DFT results

Crystal  Space group  System  Theory  Result  measured
LaPt  Fm-3m  -  PBE  formation energy from the elements -1.13 eV/atom  LaPt (Cmcm): formation enthalpy = -199 kJ/mol (298 K, high temperature calorimetry)
Sc2Mn3Ge  Ama2  -  r2SCAN  calculated band gap 0.00 eV  -
tetragonal BaSrH2Cl2  P4/nmm  -  HSE06  calculated band gap 4.70 eV  -
cubic manganese indium fluoride (MnInF3)  Pm-3m  -  a test of r2SCAN+U's magnetic order (no splitting calculated)  average altermagnetic spin splitting (HSE06) 0.000 eV  -
HgUF6  P42/m  -  r2SCAN+U  calculated smallest valence-to-conduction band separation at the same k-point 1.19 eV  -
tetragonal mercury indium gallium selenide (HgInGaSe4)  I-4  -  HSE06+D3  calculated smallest valence-to-conduction band separation at the same k-point 1.71 eV; density 6.30 g/cm3; energy relative to competing phases 10 meV per atom  -
tetragonal GdMn2GeSi  I4mm  -  r2SCAN  formation energy from the elements -0.59 eV/atom  -
KPtTe2  C2/m  -  r2SCAN+rVV10  net spin moment 0.00 μB per atom  -
rhombohedral palladium tin fluoride (PdSnF6)  R-3  -  PBE  calculated smallest valence-to-conduction band separation at the same k-point 1.30 eV  -
monoclinic vanadium molybdenum fluoride (VMoF5)  C2/c  -  r2SCAN+U  formation energy from the elements -2.75 eV/atom  -
anti-PbO-type cobalt(II) selenide  -  double counting: fixed, kelvin: 600  PBEsol+DMFT at 600 K with a fixed double counting  minimum of the magnetic-ion character at the VBM and at the CBM (DMFT, 0 if gapless or if the gap is set by a wide band) 0.0 %  -
monoclinic rubidium silver indium fluoride (Rb2AgInF6)  C2/c  -  r2SCAN  net spin moment 0.00 μB per atom  -
rhombohedral GdBi2O4F  R-3m  -  r2SCAN  net spin moment 0.00 μB per atom  -
monoclinic Lu3YTeSe5  Cm  -  optB86b-vdW  formation energy from the elements -1.78 eV/atom  -
cubic cesium scandium indium bromide (Cs2ScInBr6)  Fm-3m  start: r²SCAN  GW (G₀W₀@r2SCAN)  calculated band gap 4.14 eV  -
MgAl2Se4 spinel  -  -  HSE06  calculated band gap 2.57 eV  -
orthorhombic Li3Ga intermetallic  Pmma  -  r2SCAN  formation energy from the elements -0.21 eV/atom  -
trigonal thallium lutetium oxide (TlLuO2)  P-3m1  -  r2SCAN+rVV10  net spin moment 0.00 μB per atom  -
monoclinic potassium iron oxide (K3FeO3)  C2/m  -  PBEsol+DMFT at 600 K  magnetic-ion contribution to the states at the poorer edge of that gap 31 %  -
orthorhombic RhBr2Cl  Fddd  -  r2SCAN+rVV10  mean atomic volume 24.6 Å³/atom  -
monoclinic potassium copper iron fluoride (KCuFeF6)  Cc  -  HSE06  calculated band gap 4.55 eV  -
cubic RhAuCd2 intermetallic  Fm-3m  -  r2SCAN  net spin moment 0.00 μB per atom  -
monoclinic rubidium gadolinium fluoride (RbGd2F7)  C2/m  -  PBE  density 6.00 g/cm3; energy relative to competing phases 81 meV per atom; energy of cohesion 5.37 eV/atom  -
monoclinic lithium metaphosphate  C2/c  -  HSE06  calculated band gap 8.11 eV  -
orthorhombic potassium sodium gallium phosphide (K2NaGaP2)  Ibam  -  r2SCAN  formation energy from the elements -0.60 eV/atom  -
L12 Co3Pd  -  -  r2SCAN  density 9.79 g/cm3; energy relative to competing phases 56 meV per atom; energy of cohesion 4.52 eV/atom; density of states at the Fermi level 0.73 per eV per atom  -
tetragonal cesium silver niobium sulfide (CsAg2NbS4)  I-42m  -  r2SCAN+rVV10  net spin moment 0.00 μB per atom  -
double perovskite K2NaGaF6  -  -  HSE06  calculated band gap 8.83 eV  -
hexagonal YCo4Ni intermetallic  P6/mmm  -  PBE  density 7.71 g/cm3; energy relative to competing phases 39 meV per atom; energy of cohesion 4.98 eV/atom; density of states at the Fermi level 1.39 per eV per atom  -
orthorhombic indium rhodium iodide (InRh2I7)  Fdd2  -  HSE06  calculated smallest valence-to-conduction band separation at the same k-point 1.05 eV  -
monoclinic rubidium lithium iron sulfide (Rb2LiFe2S4)  C2/m  -  r2SCAN  maximum local magnetic moment 3.40 Bohr magnetons; magnetization 0.00 T; energetic preference for ferromagnetism over the lowest-lying alternative ordering -170 meV per magnetic atom  -
tetragonal Zr2P2TeS  P4mm  spin polarization neglected  r2SCAN  mean atomic volume 20.6 Å³/atom  -